{"formula": "CaCoSb2", "sg": "P4/nmm", "xc": "BLYP", "net spin moment [μB per atom]": 0.1}